Simulation summary

1. calcium rhodium tin oxide Ca₂RhSnO₆ (P2₁/c, no. 14): r2SCAN field gradient Vzz (Ca) -2.54 ×10²¹ V/m², field gradient's asymmetry (Ca) 0.06, quadrupole coupling size (Ca) 2.51 MHz, highest NQR line (Ca) 0.537 MHz, field gradient Vzz (Rh) -15.9 ×10²¹ V/m², field gradient's asymmetry (Rh) 0.56